Calculated properties

Q: What does r2SCAN-L give for AgAuS2 (C2/m) (+2% uniaxial strain along [100])?
A: The DOS within ~0.2 eV of E<sub>F</sub> is 0.093 states/eV per atom.

Q: What does DFT-LDA give for Pd<sub>2</sub>InF<sub>8</sub> (C2/m, monoclinic)?
A: The DOS within ~0.4 eV of E<sub>F</sub> is 0.241 states/eV per atom.

Task: estimate the Stillinger-Weber (force field) result for Cd<sub>2</sub>HgZnS<sub>4</sub> (P-4m2, tetragonal) (remark: without LO-TO splitting).
Answer: highest-frequency Γ mode without LO–TO splitting 439 cm^-1

Q: What does HSE06 hybrid DFT give for Ga7N3Sb4 (R3)?
A: The heat of formation is -0.02 eV atom⁻¹.

Q: What does r2SCAN meta-GGA give for Zr<sub>2</sub>Sb<sub>2</sub>S (I4/mmm, tetragonal)?
A: The DOS within ~0.2 eV of E<sub>F</sub> is 0.232 states/eV per atom.

Q: What does DFT (PBEsol) give for Hf<sub>2</sub>SiO (P6<sub>3</sub>/mmc, hexagonal) (under biaxial strain of +0.5% in the (0001) plane) (remark: without LO-TO splitting)?
A: The highest-frequency Γ mode without LO–TO splitting is 458 cm^-1.

Task: estimate the DFT-LDA result for HfZr<sub>2</sub>Au (P4/mmm, tetragonal).
Answer: DOS within ~0.2 eV of E<sub>F</sub> 0.725 states/eV per atom and mean Fermi speed 2.848 10⁵ m/s

Task: estimate the DFT-LDA result for TiRuRhMg (F-43m, cubic).
Answer: DOS within ~0.2 eV of E<sub>F</sub> 0.624 states/eV per atom and mean Fermi speed 4.721 10⁵ m/s